1. tetragonal ClMg2P [I-42d]: HSE06 computed band-gap energy 2.7 eV
2. rhombohedral Hf2SiTe2 [R3m]: r²SCAN+rVV10 heat of formation -0.8 eV per atom